First-principles data

| formula | space group | case | theory | remark | result |
|---|---|---|---|---|---|
| ZB GaN containing 12.5% magnesium and 12.5% silicon (cation basis) | - | stress-free, Ga₃₆Mg₆Si₆N₄₈ SQS supercell, one configuration | GGA-PBEsol | not checked against measurements | E − Ewz -18.1 meV per formula unit |
| rock-salt MgO with 2 Be for Mg in 16 formula units | - | one quasi-random cell, (111) film at +1% biaxial strain, space group P1 | DD-PBE0 on r2SCAN+rVV10 geometries | not checked against measurements | calculated bandgap 7.7 eV |
| breaking of the Si-O bond of Si(OH)₃-OH with HF as the aqueous etchant | - | 3 additional explicit water molecules, 1 M etchant, associative mechanism | LC-ωPBE-D3(BJ)/SMD//B3LYP-D4 | this method missed its lab check | G_rel of the reactant complex (RC) at 25 °C, with the infinitely separated reactants set to zero 17.5 kJ/mol; Gibbs free energy change at 25 °C from the separated reactants to transition state 1 (Si-F bond-forming step) 68.7 kJ/mol; ΔG of the first intermediate (adduct) vs. separated reactants at 25 °C 36.6 kJ/mol; Gibbs energy ΔG of the 2nd intermediate (addition complex) relative to the infinitely separated reactants at 25 °C 21.3 kJ/mol; ΔG(separated reactants → Si-O cleavage TS3) at 25 °C 32.2 kJ/mol; free energy of the product complex with respect to the isolated reactants at 25 °C 0.6 kJ/mol |
| amorphous RuO₂ film on Ru(0001) bearing 3.8 OH/nm² (model of the native oxide on Ru) | - | reaction O-H* + Hf(NMe2)4 → O-Hf(NMe2)3* + HNMe2 (Hf(NMe2)4 = tetrakis(dimethylamido)hafnium) at a full inhibitor layer of acetic acid (bound by AcOH + OH* → C2H3O2* + H2O; 3.8 per nm²), less one molecule per cell,, A = 1.57 nm² per cell | r2SCAN+rVV10 | not checked against measurements; one patch of a glass that a learned potential made; other bonds change too; the reference layer relaxed to a lower form | ΔEr for forming the adsorbed products from the non-interacting reactants -2.51 eV; reaction energy to the fully separated products, referenced to the separated reactants -2.53 eV |
| underdense amorphous InGaZnO₄ of density 5.53 g/cm³ | - | O atom (bonded to 2 In and 2 Zn; 3.02 Å from the defect) at an O vacancy holding one H (charge +1; as H on metal; the missing O was bonded to 1 In and 2 Ga; nearest metals Ga at 1.7 Å, In at 2.2 Å, Ga at 2.5 Å, Zn at 3.0 Å and Ga at 3.5 Å) | r²SCAN | such values missed their lab check; a learned potential made the glass | ¹⁷O NMR quadrupolar coupling parameter C_Q -4.36 MHz; η (EFG) 0.31 |
| H atom transfer from adsorbed CH₃CC to the Si-terminated CoSi₂(111) surface, leaving CH₂CC* | - | - | harmonic transition-state theory on optB88-vdW//rev-vdW-DF2 | the same calculation in rev-vdW-DF2 missed its lab check on barriers | log10 k_fwd (s⁻¹) at 200 °C -2.0; log10 k_fwd (s⁻¹) at 300 °C 0.6; log10 k_fwd (s⁻¹) at 400 °C 2.4; log10 of the reverse rate coefficient in s⁻¹ per surface site at 300 °C, for unit coverages of the reacting species 4.1 |
| initially bare amorphous Al2O3, after replacing 0.9 O per nm² by 2 Cl each | - | 1.11 nm² cell | HSE06//r2SCAN+rVV10 | a rebuilt layer, which a real surface needn't reach; one patch of a glass that a learned potential made | change in vacuum level on surface modification, aligned to the potential in the slab interior 0.68 eV |
| non-crystalline TiO₂ with 4.1 surface OH groups per square nanometer | - | MoCl5 adsorbed on a full inhibitor layer of 3-hexyne (bound by hexyne + H* → C6H11*; 2.7 per nm²), less one molecule per cell,, A = 1.46 nm² per cell | transition-state theory on optB88-vdW//r2SCAN+rVV10 | not checked against measurements; one patch of a glass that a learned potential made; with estimated vibrations | activation energy of non-dissociative desorption at 400 °C (Arrhenius) 1.36 eV; base-10 logarithm of the rate constant for desorption of the intact molecule in s⁻¹ at 250 °C 3.9; base-10 logarithm of the rate constant for desorption of the intact molecule in s⁻¹ at 400 °C 6.9; base-10 logarithm of the rate constant for desorption of the intact molecule in s⁻¹ at 550 °C 8.7 |
| HfOF₂ (amorphous) | - | top Hf atom (originally bonded to 6 F) carrying 1 CH3 (the surface has 1 F fewer), surface area of 1.39 nm² per cell | r2SCAN+rVV10 | one site of one small amorphous model | q_Bader(Hf) 2.77 e; total Bader charge on the ligands -0.49 e; outward movement of the Hf atom -0.03 Å; length of the shortest bond between Hf and a surface atom 2.01 Å; CN of Hf to the surface (remaining bonds, excluding ligands) 5 |
| the 180° domain wall on (010) in polar orthorhombic (Pca21) Hf0.821Y0.089Nb0.089O2 | - | with the tetragonal pattern reversed and the polar layers in register, which is locally Pbca, one random arrangement of 168 sites | LDA on r2SCAN+rVV10 geometries | not checked against measurements | domain wall formation energy per unit area -42 mJ/m²; mean barrier for the wall to move one step, held flat (with oxygen crossing the cation plane) 276 mJ/m² |
| an isolated pair of neutral Ni and As atoms | - | lowest electronic state found, positive if the As end is positive | scalar-relativistic r2SCAN | - | net electric dipole at a pair distance of 2 Å -2.46 D |
| AlN | P63mc | recoiling N atom, wurtzite structure, bonded to 4 Al, 192-atom cell at 0 K, kicked along [0.45 -1 0.55 0.56], 32° from pointing at a bonded neighbour, on a line that passes 1.0 Å from the Al atom 1.6 Å ahead, one trajectory after a recoil of 22.6 eV | HSE06 on r2SCAN geometries | not checked against measurements | total formation energy of the relaxed residual defects 9.24 eV |
| the aqueous cleavage of the Si-O bond of SiH3-OSiH3 (a cluster model of hydrogen silsesquioxane) by F⁻ | - | 3 further explicit waters, etchant at 1 mol/L, associative path | PBE0-D3(BJ)/SMD//B3LYP-D4 | this method missed its lab check | G_rel of the reactant complex (RC) at 25 °C, with the infinitely separated reactants set to zero 38.7 kJ/mol; ΔGIM relative to the sum of the isolated reactants (adduct intermediate, T = 25 °C) 25.3 kJ/mol; free energy of the product complex with respect to the isolated reactants at 25 °C 40.4 kJ/mol |
| CaTiO₃ (perovskite, 8 f.u. cell, 1 Mg in place of Ti, 2 La in place of Ca) | - | lowest-energy config. found, stress = 0, SG P1, pseudocubic a ≤ b ≤ c | LDA | the same calculation in PBEsol on the r2SCAN+rVV10 structure missed its lab check | optical dielectric constant ε_opt (E ∥ a) 5.91; bb component of the electronic dielectric tensor 5.91; optical dielectric constant along the c axis 5.85 |
| gas-phase reaction ReO3Me + HF → ReO3F + CH4 | - | - | ωB97M(2)//PBE0-D3(BJ) | not checked against measurements | ΔH_298K for the reaction -59.8 kJ/mol |
| hydroxylated rutile SnO2(110), with 4.7 terminal OH and 4.7 bridging OH per nm², after replacing 7.0 OH per nm² by F | - | reaction OH(surface) + HF(g) → F(surface) + H2O(g), surface area of 1.29 nm² per cell | RPBE//r2SCAN+rVV10 | not checked against measurements; sensitive to the slab's thickness | ΔEr averaged over coverage from 0 to this value -0.19 eV; average reaction energy from 4.7 per nm² to this coverage 0.06 eV |
| the aqueous cleavage of the Zr-O bond of Zr(OH)2F-OZr(OH)3 (a cluster model of ZrO2) by F⁻ | - | 3 further explicit waters, etchant at 1 mol/L, a path on which the metal first binds the new group | PBE0-D3(BJ)/SMD//B3LYP-D4 | this method missed its lab check; the change with temperature is unreliable; the metal has fewer neighbors than in many solids, so may react far more easily than its film; the metal may hold too few waters; ωB97M-V's barriers on metals are below measured ones; forms with a further bridge, which can be much lower, were left out | lg(k/s⁻¹) per bond from Eyring theory at 80 °C and c(etchant) = 1 mol/L 5.2 |
| a-In–Ga–Zn–O with cation ratio In:Ga:Zn = 5:1:6 | - | In atom (bonded to 4 O and 1 H; to 4 O without the defect; 1.88 Å from the defect) at an O vacancy holding two H (charge 0; as two H on metals; the missing O was bonded to 2 In and 1 Ga; nearest metals Ga at 1.8 Å, In at 2.1 Å, Zn at 3.0 Å, In at 3.2 Å and Zn at 3.4 Å) | LAK on r2SCAN geometries | such values missed their lab check, which had only other elements; a learned potential made the glass; includes a lasting rearrangement of the glass | ¹¹⁵In quadrupolar coupling constant C_Q -224 MHz |
| amorphous HfO2 with 6.7 OH per nm² | - | reaction O-H* + HfCp(NMe2)3 → O-Hf(C5H5)(NMe2)2* + HNMe2 (HfCp(NMe2)3 = (cyclopentadienyl)tris(dimethylamido)hafnium) at a full inhibitor layer of trichloro(propyl)silane (bound by Si(nPr)Cl3 + H* → SiC3H7Cl2* + HCl; 2.5 per nm²), 1.19 nm² cell | HSE06-D3(BJ)//r2SCAN+rVV10 | not checked against measurements; a higher saddle may lie on the way; a spectator ligand has slipped on or left its metal; an unconfirmed saddle; one patch of a glass that a learned potential made | transition-state energy referenced to the reactants at infinite separation 2.05 eV; ETS − EIS, with the adsorbed state as initial state (IS) 2.95 eV; TS energy on the inhibited surface relative to that on the uninhibited surface, each at its best site 3.80 eV |
| sp²-bonded a-BN with one extra Zn atom | - | Fermi level in the centre of the gap | r²SCAN | not checked against measurements; the glass is a bond-switching model; no lower charge was tried | energetically favored charge state 0.00 e |
| the gas-phase dissociation AlCl3(NMe3) → AlCl2(NMe3) + Cl | - | - | PBE0-D3(BJ)//ωB97X-D3(BJ) | not checked against measurements | D_0 5.26 eV |
| monoclinic ZrO₂ | P2₁/c | vanadium atom occupying a Zr lattice site, in the q = +1 charge state | r²SCAN | such values missed their lab check | O 1s EB(defective) − EB(pristine) in the initial-state picture for an atom 1.7 Å from the defect centre 1.55 eV; O 1s EB(defective) − EB(pristine) in the initial-state picture for an atom 1.8 Å from the defect centre 1.20 eV; O 1s EB(defective) − EB(pristine) in the initial-state picture for an atom 1.9 Å from the defect centre 0.64 eV; oxygen 1s initial-state core-level shift (CLS) in binding energy with respect to the pristine crystal, for the one atom with the lower value among 2 inequivalent types 2.0 Å from the center of the defect 0.31 eV; initial-state O 1s core-level binding energy shift relative to the pristine crystal for an atom 2.0 Å from the defect center (higher value of 2 inequivalent site types at that distance) 0.63 eV; O 1s EB(defective) − EB(pristine) in the initial-state picture for an atom 2.3 Å from the defect centre -0.03 eV |
| Ta cluster with 5 atoms on Mo(110) | - | without surface reaction | r2SCAN+rVV10 | this method missed its lab check | energy of the heaped or upright form less the flat-lying form 1.44 eV |
| AuCd-type MoIr | - | (011)-oriented single crystal, current direction [100], completely diffuse boundary scattering at the surfaces | r2SCAN + a Boltzmann size-effect model | not checked against measurements; its bulk resistivity comes from a calculation that missed its lab check; the phonons aren't converged | thin-film resistivity at 295 K and 5 nm thickness 17.2 μΩ-cm; thin-film resistivity at 295 K and 10 nm thickness 14.3 μΩ-cm; thin-film resistivity at 295 K and 20 nm thickness 12.7 μΩ-cm |
| Si–O bond cleavage in SiF₃-OSiH₃ (a cluster model of SiO₂) by HF together with H₃O⁺ in aqueous solution | - | microsolvated by 3 additional H2O, c(preassociated etchant) = 1 mol/L, associative path | ωB97M-V/SMD//B3LYP-D4 | this method missed its lab check | G_rel of the reactant complex (RC) at 25 °C, with the infinitely separated reactants set to zero 25.1 kJ/mol; free energy of TS1 (Si–F formation with H transfer) relative to the isolated reactants at 25 °C 37.6 kJ/mol; ΔG of the first intermediate (adduct) vs. separated reactants at 25 °C 20.9 kJ/mol; relative free energy of the second transition structure (H transfer) at 25 °C, with the sum of the isolated reactants set to zero 35.2 kJ/mol; Gibbs energy ΔG of the 2nd intermediate (addition complex) relative to the infinitely separated reactants at 25 °C 29.9 kJ/mol; ΔG(separated reactants → Si-O cleavage TS3) at 25 °C 42.4 kJ/mol |
| SiO2 on Si(001) under 1.5% biaxial tension | - | O atom (bonded to 2 Si at 1.63 to 1.65 Å with an angle of 132°; 3.1 Å from the defect's centre; 1.4 Å into the amorphous SiO2 from the interface) at a Si dangling bond (backed by three Si, a centre of the Pb family) (charge 0; spin moment 1 μB; 0.9 Å into the Si from the interface) in a stack | PBEsol ΔSCF on HSE06 geometries | atoms' shifts narrowly missed their lab check; one small model of the interface; the mean of any spin-split line | O 1s binding energy shift relative to the average inside the defect-free amorphous SiO₂ -0.93 eV |
| dimerized Si(100)-(2×1) surface saturated with one H atom per dimer atom | - | reaction SiH4 → SiH3* + H* (opening one of the surface's Si-Si bonds), A = 1.18 nm² per cell | r2SCAN+rVV10 | - | length of the new Si-Si bond in the product 2.35 Å; product-state length of the newly formed H–Si bond 1.49 Å |
| reaction Ru(chd)* → Ru* + chd* on Ru(10-15) | - | chd: 1,3-cyclohexadiene | rev-vdW-DF2 | this method missed its lab check | reaction barrier measured from the adsorbed reactant 0.58 eV |
| rearranged form of amorphous Si3N4 with F and NH | - | one impact of a neutral 50 eV Ar atom, incident along the normal, on a line that passes 1.77 Å from H 0.7 Å above the top and 1.30 Å from N at the top, slab at 0 K, depths below the host's highest atom, negative above it | r2SCAN molecular dynamics | one trajectory, not a mean; a learned potential made the glass | instantaneous depth of the bombarding particle 0.8 fs into the trajectory -3.12 Å; instantaneous depth of the bombarding particle 5 fs into the trajectory -2.47 Å; instantaneous depth of the bombarding particle 9.2 fs into the trajectory -1.82 Å; instantaneous depth of the bombarding particle 13.5 fs into the trajectory -1.17 Å; instantaneous depth of the bombarding particle 18.2 fs into the trajectory -0.53 Å; instantaneous depth of the bombarding particle 23.7 fs into the trajectory 0.08 Å |
| gas-phase reaction Al(iPr-amd)Cl2 → Al(iPr-amd)Cl + Cl | - | iPr-amd: N,N'-diisopropylacetamidinate | a collision-limit estimate on r2SCAN-D4//PBE0-D3(BJ) with Lindemann falloff | not checked against measurements | log10 of the upper-bound rate coefficient in s⁻¹ (300 °C, 100 Pa N₂ buffer gas) -29.5 |
| polar orthorhombic (Pca21) ZrO₂ with Ta on 12.5% of the cation sites and N on 6.25% of the anion sites | - | stress-free, Zr₂₈Ta₄O₆₀N₄ SQS supercell, one configuration | HSE | not checked against measurements | lattice constant a 5.256 Å; b-axis lattice constant 5.035 Å; unit-cell dimension along the c axis 5.071 Å |
| gas-phase reaction Mo(NtBu)2Me2 → Mo(NtBu)2Me + Me | - | - | a collision-limit estimate on ωB97M(2)//PBE0-D3(BJ) | not checked against measurements | log10 of the upper limit to the high-pressure-limit rate constant (s⁻¹) at 200 °C -13.9; log10 of the upper limit to the high-pressure-limit rate constant (s⁻¹) at 300 °C -8.3; log10 of the upper limit to the high-pressure-limit rate constant (s⁻¹) at 400 °C -4.3 |